Computed values

At the DFT-PBEsol level, Sc5PdNi4 in P4/mmm (remark: without LO-TO splitting) shows an ω_max(Γ) of 295 cm-1.
At the PET-MAD-S 1.6 (machine-learned potential) level, a Bi dopant on a Ga site in GaTa₂C MAX phase (1 of 8 replaced) shows a ΔE_sub of 1.85 eV.
At the PET-OMAD-S (machine-learned potential) level, the NbP₂(110) surface in C2/m, #12 (12.0 Å thick) shows an E_surf of 1.63 J m⁻².
According to DFT-PBEsol, RbSc2F7 in Cmmm has an average ε∞ of 2.488 and a static refractive index n(0) averaged over directions of 1.577.
According to DFT-PBEsol, BeLiN in P2₁/c, #14 has an E_f of -0.92 eV/atom.
According to hybrid DFT (HSE06), a Lu dopant on a Mo site in A15 SnMo₃ in Pm3̄n, #223 (1 of 24 replaced) has a DOS near EF (about ±0.4 eV) of 0.441 states/eV per atom.
According to DFT (r2SCAN), a neutral Fe-site vacancy (site 2 of 3) in CoFe₃ in I4/mmm, #139 (32-site supercell) has an average outward movement of the atoms coordinating the defect site of -0.072 Å and a max. displacement of host atoms of 0.164 Å.
According to vdW-DF2, a Zn dopant on a Cr site in Cr₂MgTe₄ in I4₁/amd, #141 (1 of 8 replaced) (remark: doubtful: the moment doesn't fit the electron count, so bands are partly filled on this k-mesh) has a calculated occupied-unoccupied gap of 0.000 eV.
According to hybrid DFT (HSE06), a neutral Ir-site vacancy in Ir₂Ru₄MoW in Amm2, #38 (32-site supercell) has a DOS near EF (about ±0.4 eV) of 0.496 states/eV per atom.
At the PBE0 level, Cd2HgS2Te in I-4m2 shows a calculated largest energy gap near the Fermi level of 1.600 eV and a calculated occupied-unoccupied gap of 1.600 eV.
At the SevenNet-l3i5 (machine-learned potential) level, Zr3Ti3Ta2N2 in Fmmm shows a ΘD (elastic) of 284.6 K.
According to MACE-MPA-0 (machine-learned potential), Ag₄Au₃ in Immm, #71 (remark: without LO-TO splitting) has an ω_max(Γ) of 137 cm-1.
According to DFT (LDA), the AlRbSbH(112̄0) surface in R3m, #160 (8.7 Å thick) (remark: doubtful: it includes the strain energy of another functional's geometry) has an E_surf of 0.41 J m⁻².
According to DFT (r2SCAN), ordered Mg₁.₅Zn₁.₅Ga in Cmcm, #63 has a volume per atom of 17.8 Å3/atom.
According to vdW-DF3-opt1, the Bi₃AsSe₃(010) surface in P2₁/m, #11 (10.5 Å thick) has an ionization energy of 4.94 eV.
According to vdW-DF-cx, CuNiF₆ in R3̄, #148 has a magnetic moment per atom of 0.00 Bohr magnetons per atom.
According to DFT (r2SCAN), a neutral Cd-site vacancy (next to 4 S) in Cd₆S₄SeTe in R3, #146 (24-site supercell) (remark: doubtful: the moment doesn't fit the electron count, so bands are partly filled on this k-mesh) has a net spin magnetisation per cell of 0.716 μB and a maximum local spin moment of 0.139 μB.
At the DFT-PBEsol level, an O dopant on a S site in In₂Pd₃S₂ in R3̄m, #166 (1 of 8 replaced) shows a DOS near EF (about ±0.4 eV) of 0.430 states/eV per atom.
At the PET-MAD-S 1.6 (machine-learned potential) level, a F dopant on a N site (next to 2 Nb and 3 Ta) in ordered Ta₀.₅Nb₀.₅N in P321, #150 (1 of 18 replaced) shows a ΔE_sub of 0.84 eV.
At the hybrid DFT (HSE06) level, an Au dopant on a Cr site in CrBaP₂O₇ in P1̄, #2 (1 of 4 replaced) shows a calculated largest energy gap near the Fermi level of 2.747 eV, a calculated occupied-unoccupied gap of 2.747 eV, a net spin magnetisation per cell of 11 μB and a maximum local spin moment of 3.376 μB.
At the DFT (r2SCAN) level, NbMg₂Ca₃O₆ in C2, #5 (remark: doubtful) shows a mixing enthalpy with respect to C2/m Mg₅NbO₆ and C2/m Ca₅NbO₆ of 35.74 meV per atom.
According to DFT (r2SCAN), Zn₆Pd₃La₂ in P31m, #157 has a DOS near EF (about ±0.4 eV) of 0.477 states/eV per atom.
At the DFT-PBEsol level, Sc substituting for Ca in CaCuO2 in P4/mmm (1 in 8) shows a ΔE_sub of -1.43 eV.
According to DFT (r2SCAN), Al₈Mn₄La in I4/mmm, #139 (remark: not the ground state) has a DOS near EF (about ±0.4 eV) of 0.503 states/eV per atom, a spin polarisation of the electronic states near the Fermi level of -39.33 % and a maximum local spin moment of 3.086 μB.
According to DFT-PBEsol, Se substituting for O (site 1 of 2) in CsK2YbP2O8 in P-3m1 (1 in 16) has a ΔE_sub of 3.31 eV.
At the DFT-PBEsol level, Br substituting for Cl in BaH2O7Cl2 in C2/c (1 in 4) shows a calculated largest energy gap near the Fermi level of 4.399 eV and a calculated occupied-unoccupied gap of 4.399 eV.
According to DFT-PBEsol, ScGaAl8N10 in C2/m (remark: doubtful) has a conduction-band effective mass of 0.69 m0.
At the hybrid DFT (HSE06) level, the AlIn₄As₂Sb₃(100) surface in Imm2, #44 (6.6 Å thick) shows an electron affinity (EA) of 4.37 eV.
At the HSEsol+SOC level, the In₂Ir₂La(100) surface in I4/mmm, #139 (6.4 Å thick) shows a calculated energy band gap of 0.00 eV.
At the DFT-PBEsol level, Ir₆FeTa in Pmma, #51 (remark: not the ground state) shows an E_f of -0.34 eV/atom.
According to DFT-PBEsol, a B dopant on a Se site (3-fold site) in Chevrel-phase Mo₃Se₄ (1 of 16 replaced) has a calculated occupied-unoccupied gap of 0.000 eV.
At the OFR2 level, a neutral native Al interstitial in Al₃Nb₂Hf₄C₃ in C2/c, #15 (24-site supercell) shows a DOS near EF (about ±0.4 eV) of 0.346 states/eV per atom.